Calculated properties

With RPBE on rescaled r²SCAN geometries, we obtain for a free-standing [100] nanowire (d = 1.21 nm) of niobium phosphide [I4_1md] (24 atoms per unit cell, composition Nb12P12) (remark: functionals differ widely on its moments; another spin state competes) a lowest site magnetic moment (largest moment taken as positive) of -0.33 μB and a net magnetic moment per 24-atom cell (sum of atomic moments) of 0.85 μB.

With r2SCAN meta-GGA, we obtain for a free-standing [100] nanowire (d = 1.24 nm) of tantalum arsenide [I4_1md] (24 atoms per unit cell, composition Ta12As12) (remark: partly reconstructed from the ideal cut; magnetic here, unlike the bulk, perhaps spuriously; another spin state competes; another spin state is nearly tied, and may conduct very differently) a lowest site magnetic moment (largest moment taken as positive) of -0.02 μB and a net magnetic moment per 24-atom cell (sum of atomic moments) of 0.77 μB.